* O vacancy near the interface of a-SiO<sub>2</sub> on ML MoS<sub>2</sub>, 4.5 Å into the amorphous SiO2 from interface 1, total charge 0, reaction: Si-Si + a free H atom → Si• + H-Si, or a bridge of H: LC-ωPBE (remark: one path at one site in one model; may include a change elsewhere in the stack; not checked against measurements) reverse barrier 0.80 eV
* Be/Hf co-substituted wurtzite GaN with cation-site fractions of 16.7% Be and 16.7% Hf, stress-free, one quasi-random Ga32Be8Hf8N48 cell, single domain: LDA (remark: the same calculation in r2SCAN+rVV10 missed its lab check) piezoelectric modulus d<sub>33</sub> 11.4 pm/V, piezoelectric modulus d<sub>31</sub> -4.6 pm/V, piezoelectric modulus d<sub>15</sub> -2.7 pm/V, d33,f piezo coefficient of a clamped thin film (c-axis direction) 7.26 pm/V
* diamond cubic Si, pair made of a substitutional Au atom and Cr at an interstitial site, charge 0, spin 3/2, about C3v symmetry, nucleus: Si with 4 Si at 2.32 to 2.35 Å, 4.83 Å from the atom with the most spin, mean of 3 alike: DD-PBE0 on HSE06 geometries (remark: may be spin-contaminated; sensitive to the k-mesh) site spin magnetisation (Voronoi-cell integration) 0.011 electrons
* wurtzite GaN, pair made of Ga-site Al and Ga-site Al, charge 0: r²SCAN net Bader charge of one nitrogen atom located 1.1 Å from the centre of the defect -2.00 e, net Bader charge of one nitrogen atom located 2.1 Å from the centre of the defect -1.81 e, 2-atom average of the N net atomic charge (Bader) at 2.5 Å from the defect center -1.81 e, 4-atom average of the Ga net atomic charge (Bader) at 2.7 Å from the defect center 1.61 e, net Bader charge of one nitrogen atom located 3.0 Å from the centre of the defect -1.81 e, net Bader charge of one nitrogen atom located 3.1 Å from the centre of the defect -1.81 e
* amorphous In-Ga-Zn-O (In:Ga:Zn = 5:1:6), Zn atom (bonded to 4 O; 2.45 Å from the defect) at an O vacancy holding two H (charge 0; as two H on metals; the missing O was bonded to 1 In and 2 Zn; nearest metals Zn at 1.9 Å, In at 2.1 Å, Zn at 2.1 Å, Zn at 2.8 Å and Zn at 3.0 Å): LAK on r2SCAN geometries (remark: such values missed their lab check; a learned potential made the glass; includes a lasting rearrangement of the glass) QCC C_Q for Zn-67 25.4 MHz
* β-Ga<sub>2</sub>O<sub>3</sub> (010) surface without adsorbates, I atom (bonded to 2 Ga of the surface) of reacted SiH2I2 (split into SiH2 (on O) and 2 × I (on Ga)), coverage 0.73 per nm²: PBEsol ΔSCF on r2SCAN+rVV10 geometries (remark: not checked against measurements; the surface is metastable, as it has a lower form; other products may be lower) I 3d5/2 binding energy shift relative to I bonded to Si in gas-phase SiH<sub>2</sub>I<sub>2</sub> -0.49 eV
* hydroxylated bixbyite In<sub>2</sub>O<sub>3</sub>(111) surface with 3.4 bridging OH groups per nm², N atom (in C4H13N2Si; bonded to 2 C and Si) of the adsorbed product of the step O-H* + SiH(NMe2)3 → O-SiH(NMe2)2* + HNMe2, coverage 0.56 per nm²: HSE06 ΔSCF on r2SCAN+rVV10 geometries (remark: not checked against measurements; the product may have lower forms) N 1s core-level shift relative to N bonded to 2 C and Si in gas-phase SiH(NMe2)3 -0.56 eV
* Cu_Ru substitutional defect at the coincidence interface between RuAl(110) and O-terminated SiO<sub>2</sub>(0001) (α-quartz), one solute atom per 1.26 nm², matched at 10:6 surface cells, rotated by 0°, SiO2 strained by 1.1% and -1%: r²SCAN (remark: not checked against measurements; an idealized interface, with no sites tried inside the SiO2; the partner has distorted; may not be fully relaxed; the host has moments that may be an artifact; the interface was relaxed in a higher electronic state; the conductor would break within itself first; the fracture surfaces are metastable; the bare oxygen-rich face may have a lower form) bulk-to-free-surface segregation energy of a substitutional solute, bulk RuAl to RuAl fracture surface (negative ⇒ segregation favoured) -0.16 eV
* (111)-oriented cubic Hf1 N1 surface (Fm-3m, no. 225), 15.7 Å slab, relaxed in the 1×1 cell, cut between atomic planes 1.31 Å apart, with N outermost on one side and Hf on the other, on the side cut with Hf outermost, for the N atom 1.32 Å below the outermost atom: r²SCAN (remark: r2SCAN probably overstates the clean faces' magnetism) outward displacement from the ideal bulk position -0.01 angstrom, lateral atomic relaxation from the bulk-truncated position 0.00 angstrom, net Bader charge -1.97 e, minimum N-Hf distance 2.222 angstrom, atomic magnetic moment 0.00 μB
* amorphous Hf<sub>0.5</sub>Zr<sub>0.5</sub>O<sub>2</sub>/amorphous SiO<sub>2</sub> heterostructure, O vacancy (charge 0; 3.1 Å into the amorphous SiO2 from the interface; nearest its centre are Si at 1.4 Å, Si at 1.4 Å and O at 2.2 Å) in a stack: PBEsol on HSE06 geometries (remark: atoms' shifts narrowly missed their lab check; one small model of the interface) initial-state Si 2p core-level shift (CLS) in binding energy due to the defect for a single atom at 1.4 Å from its centre (lower in value of 2 inequivalent sites there) -0.10 eV, defect-induced ΔE<sub>B</sub>(Si 2p) (initial state, one atom 1.4 Å from the defect center, higher of 2 distinct values there) 0.04 eV, defect-induced initial-state O 1s core-level shift for one atom 2.2 Å from the defect center 0.20 eV, defect-induced initial-state O 1s core-level shift for one atom 2.5 Å from the defect center 0.01 eV, defect-induced ΔE<sub>B</sub>(O 1s) (initial state, one atom 2.6 Å from the defect center, 3rd highest of 3 distinct values there) -0.04 eV, initial-state O 1s core-level shift (CLS) in binding energy due to the defect for a single atom at 2.6 Å from its centre (2nd highest in value of 3 inequivalent sites there) 0.07 eV
* rutile GeO2 (P42/mnm), Cu on Ge's site, net spin 2 μB at charge -1 and 1 μB at charge -2: DD-r2SCAN double acceptor level (-/2-) above E<sub>v</sub> 3.06 eV, double acceptor level (-/2-) below E<sub>c</sub> 1.94 eV
* hexagonal N1 V1 (P-6m2, no. 187), Sc impurity, rich limits set by the pure elements or spontaneous vacancies, ignoring other compounds: optB86b-vdW on r2SCAN geometries (remark: the same calculation in r2SCAN missed its lab check; this route is in doubt) equilibrium activation energy for diffusion by the V vacancy mechanism, relative to its most stable site (V-rich limit) 6.65 eV, equilibrium activation energy Q for diffusion via V vacancies in the N-rich limit, measured from its lowest-energy site 3.91 eV
* reaction Mo(N(CH3)2)4* → Mo(CH3NCH2)(N(CH3)2)3* + H* on Si-terminated tetragonal MoSi2(112) precovered with 6.1 Cl per nm², 1.65 nm² cell: rev-vdW-DF2 (remark: the surface itself rearranges; the layer rearranges into a higher form than its reference, and a lower one may exist; the search may have missed a lower arrangement of the layer; may include a further rebuilding of the surface) breaking C-H bond distance at the TS 1.63 angstrom, ν‡ (magnitude of the imaginary frequency, fixed slab) 972 cm-1, net Bader charge of the adsorbate at the transition state -0.54 e, ZPE difference between transition state and initial state -0.03 eV
* Ru(0001), with a full layer of H in fcc hollows, N atom (in C8H22N2Si; bonded to H, C and Si) of reacted SiH2(NHtBu)2 (turned into C8H23N2Si (with H from the slab, on Ru)), coverage 0.63 per nm²: r2SCAN+rVV10 (remark: other products may be lower) internuclear distance of the nitrogen-hydrogen bond 1.02 angstrom, internuclear distance of the nitrogen-carbon bond 1.48 angstrom, internuclear distance of the nitrogen-silicon bond 1.72 angstrom, height relative to the topmost heavy atom of the surface before adsorption 3.5 angstrom
* α-cristobalite SiO<sub>2</sub>(101) with 4.9 Q3 silanols (single Si-OH) per nm², reaction O-H* + VCl4 → O-VCl3* + HCl (first ligand exchange), 1.63 nm² cell: HSE06-D3(BJ)//r2SCAN+rVV10 with a CCSD(T) cluster correction (remark: not checked against measurements) E<sub>des</sub> (product) 0.29 eV
* otherwise hydrogen-covered InN(0001) surface, reaction C2H5* + H* → C2H6(g) (recombinative desorption) at two neighbouring top atoms (In-C2H5 and In-H), H on three top atoms in four, 1.30 nm² cell: transition-state theory on HSE06-D3(BJ)//r2SCAN+rVV10 (remark: r2SCAN+rVV10 missed its lab check on barriers) common logarithm of the reaction rate constant over the barrier (s⁻¹) at T = 400 °C -0.6, common logarithm of the reaction rate constant over the barrier (s⁻¹) at T = 550 °C 2.0, common logarithm of the reaction rate constant over the barrier (s⁻¹) at T = 700 °C 3.7